Calculated properties

When Tb₂RhSn₂ [#12] is calculated with DFT (PBE), the volumetric mass density is 8.93 g/cm^3 and the electronic DOS g(EF) is 0.53 per eV per atom.
When La₂Fe₂Si₂N [#12] is calculated with r2SCAN meta-GGA, the volumetric mass density is 6.00 g/cm^3, the energy above the convex hull of competing phases is 69 meV/atom, the energy of cohesion is 5.23 eV/atom and the electronic DOS g(EF) is 0.38 per eV per atom.
When YPt₂Ga [#62] is calculated with DFT (PBE), the G is 41.5 GPa and the Young's modulus is 112 GPa.
When HfCo₆Be₆ [#12] is calculated with r2SCAN meta-GGA, the mean atomic volume is 10.1 Å^3/atom.